{"compound": "GaInO₄Zn", "space_group": "P2/m, monoclinic", "system": "vacancy–vacancy defect pair (V_O–V_Zn), Ga and Zn ordered in rows, charge +1, spin 1/2, on the O site with 2 Ga and 2 Zn at a mean 1.99 Å, about C1 symmetry, nucleus: O with 2 Ga at 1.84 Å and 1 Zn at 2.20 Å, 3.01 Å from the atom with the most spin", "method": "PBEsol on HSE06 geometries", "¹⁷O Fermi contact term [MHz]": -6.06, "axial component of the ¹⁷O hyperfine tensor, (A∥ − A_iso)/2 [MHz]": -18.9, "e²qQ/h for ¹⁷O [MHz]": -3.83, "local spin population from Voronoi analysis [electrons]": 0.120}